Computed values

Formula & Space group & System & Theory & Remark & Result \\
\hline
DyOF (dysprosium oxyfluoride) & R-3m & nitrogen atom occupying an oxygen lattice site ($\mathrm{N_{O}}$) & r2SCAN with HSE06 band edges & further charges may be stable & emission width at 300 K (electron capture at charge 0) 0.66 eV \\
BaB$_2$Se$_4$ & Cc & beryllium atom occupying a boron lattice site ($\mathrm{Be_{B}}$), crystallographic site 4a located at 0.08, 0.48, 0.91 & r2SCAN+rVV10 with HSE06 band edges & further charges may be stable & emission width at 300 K (electron capture at charge 0) 0.48 eV \\
ZnBeGe$_2$N$_4$ & I-4 & manganese atom occupying a zinc lattice site ($\mathrm{Mn_{Zn}}$) & r2SCAN with HSE06 band edges & - & emission width at 300 K (electron capture at charge +1) 0.53 eV \\
TmNa$_2$RbF$_6$ & #146 & magnesium at the sodium position, crystallographic site 3a located at 0, 0, 0.22 & r2SCAN with HSE06 band edges & further charges may be stable & emission width at 300 K (hole capture at charge 0) 0.78 eV \\
ordered AlAs$_{0.5}$P$_{0.5}$ & P-4m2 & phosphorus-on-aluminum antisite ($\mathrm{P_{Al}}$) & r2SCAN with HSE06 band edges & - & emission width at 300 K (electron capture at charge +2) 0.28 eV \\
Ti$_3$O$_3$N$_2$ & Cmcm & titanium monovacancy ($\mathrm{V_{Ti}}$), on the 4c site with fractional coordinates (0, 0.2, 0.25) & r2SCAN with HSE06 band edges & further charges may be stable & emission width at 300 K (hole capture at charge 0) 0.64 eV \\
T-yttrium niobate & - & zirconium atom occupying an yttrium lattice site ($\mathrm{Zr_{Y}}$) & r2SCAN with HSE06 band edges & further charges may be stable & emission width at 300 K (hole capture at charge 0) 0.65 eV \\
BiAl2S4 & P4/nnc & Br on S's site & r2SCAN with HSE06 band edges & - & emission width at 300 K (hole capture at charge 0) 0.52 eV \\